Calculated properties

Q: What does DFT-r2SCAN give for In4Al2B2Sb3As5 [Amm2, orthorhombic]?
A: The nearest-neighbor distance averaged over As atoms is 2.207 Å.